Within r2SCAN, the (0001) surface plane of W5N6 (P63/mcm, #193) is found to have a surface energy σ of 2.54 J m⁻².